## monoclinic HfO2 (P21/c), Ce on Hf's site
DD-RSH-CAM results
dNN(Ce–O) at q = 0: 2.13 Å
cerium displacement from the lattice site in the 0 charge state: 0.05 Å
dNN(Ce–O) at q = -1: 2.21 Å
cerium displacement from the lattice site in the -1 charge state: 0.10 Å

## quartz-type germanium dioxide, cerium substitutional on germanium
HSE06 hybrid DFT results
dNN(Ce–O) at q = -1: 2.20 Å
cerium displacement from the lattice site in the -1 charge state: 0.37 Å